According to optB88-vdW, a 2D slab of CaSn2S5 in Pmmn (3 layers thick) has a calculated band gap of 1.25 eV.
According to hybrid DFT (HSE06), the Zr2RuPd(110) surface in P4/mmm (6.8 Å thick) has a calculated band gap of 0.00 eV.
According to DFT (PBEsol), a (110) film of SnSe (about 8 Å thick, with Te for the outermost Se) has a calculated band gap of 0.00 eV.
At the DFT (PBEsol) level, the MnFe2Ni(100) surface in I4/mmm (3.5 Å thick) shows a calculated band gap of 0.00 eV.
At the DFT (r2SCAN) level, Cd3ZnTe4 in I-42m shows a calculated band gap of 1.29 eV.
At the DFT (r2SCAN) level, La6AlTe2 in P-62m shows a calculated band gap of 0.00 eV.
According to hybrid DFT (HSE06), MgY2F8 in C2/m has a calculated band gap of 9.58 eV.
At the HISS level, La2AgCu in P4/mmm shows a calculated band gap of 0.00 eV.
At the hybrid DFT (HSE06) level, In5Ga3 in Fmmm shows a calculated band gap of 0.00 eV.
According to DFT (PBEsol), the IrCo(001) surface in I4_1/amd (9.3 Å thick) (remark: doubtful) has a calculated band gap of 0.00 eV.
According to hybrid DFT (HSE06), the Mg5Y(10-10) surface in R32 (6.4 Å thick) has a calculated band gap of 0.00 eV.
According to HSEsol, the Rh2AgGa2(100) surface in P4/mbm (14.2 Å thick) has a calculated band gap of 0.00 eV.
At the DFT (r2SCAN) level, a film with its surfaces parallel to the (010) planes of Ti3V2C5 (approx. thickness 8 Å, Cr instead of the outermost Ti) shows a calculated band gap of 0.00 eV.
According to TM, Cs2ZnF5 in P4/mmm has a calculated band gap of 0.00 eV.
According to DFT (LDA), the Nb5Cu(101) surface in P4/mmm (12.4 Å thick) has a calculated band gap of 0.00 eV.
According to HSE12s, TiTe3 in P-1 has a calculated band gap of 0.00 eV.
At the HSE12s level, a (10-10) film of Ca2Pd4InSn (about 8 Å thick, with Mg for the outermost Ca) shows a calculated band gap of 0.00 eV.
According to PBEsol+SOC, HfTiZr2Co2Si4 in C222 has a calculated band gap of 0.00 eV.
According to hybrid DFT (HSE06), the Sc2NiIn2Sn4(110) surface in Cmmm (12.4 Å thick) has a calculated band gap of 0.00 eV.
At the vdW-DF3-opt1 level, LiS in Fmmm shows a calculated band gap of 1.30 eV.
At the PBEsol+DMFT level, Fe2Au4Pd3 in C2/m shows a calculated band gap of 0.00 eV.
At the hybrid DFT (HSE06) level, Co2AlGa in Fm-3m shows a calculated band gap of 0.00 eV.
According to DFT (PBEsol), Mg2Cd4Te3Se3 in P1 has a calculated band gap of 0.98 eV.
According to DFT (LDA), LiCuAg2ZrSe4 in P-42m has a calculated band gap of 1.01 eV.